First-principles data

monoclinic CaLaPd4As4 (C2/m) | SevenNet-l3i5 (machine-learned potential) | lowest optical-branch frequency at the BZ center (negative for an imaginary mode): 16.65 cm⁻¹
hexagonal AgCu2Al (P-6m2) | PET-OMat-S (machine-learned potential) | lowest optical-branch frequency at the BZ center (negative for an imaginary mode): 62.37 cm⁻¹